First-principles data

Formula & Symmetry & Method & Magnetization M [μ_B/atom] \\
\hline
PuGaSn & P6/mmm & PBEsol+SOC & 1.71 \\